Calculated properties

Rh$_{5}$V$_{3}$O$_{16}$ [Cmmm], double counting: following, bands: pbesol, kelvin: 600 | PBEsol+DMFT at 600 K (remark: with its metals' d counts shifted unequally) | quasiparticle weight by DMFT 0.83